ordered MgSiAs1.5P0.5 (C2, #5) was studied in HSE06 hybrid DFT (remark: doubtful: it includes the strain energy of another functional's geometry), where its ΔE_mix vs. I-42d MgSiP2 and I-42d MgSiAs2 equals 2.561 meV atom⁻¹.